Computed values

compound & space group & system & functional & calculated band gap [eV] & experimental value \\
\hline
rock-salt CaSe & Fm-3m & at 3 GPa & r2SCAN & 2.4 & CaSe (NaCl type, Fm-3m) at ambient pressure: band gap = 3.85 eV (single crystal, 2 K, indirect, X conduction band to Γ valence band) \\